First-principles data

Within r2SCAN, AlHf3C (#63) is found to have an elastic shear modulus of 109 GPa and a Young's modulus of 264 GPa.